Simulation summary

Within PBEsol, ordered BaZr0.5Ti0.5O3 (space group P4mm, tetragonal) ((110) plane strained biaxially by -3%) is found to have an energy relative to the unstrained cell of 25.23 meV/atom and a mean in-plane stress, positive in tension of -10.61 GPa.

Cd1 O3 Sn1 (space group C2/m, monoclinic) ((010) plane strained biaxially by +1%) was studied in PBEsol, where its energy relative to the unstrained cell equals 1.470 meV/atom and its mean in-plane stress, positive in tension equals 1.941 GPa.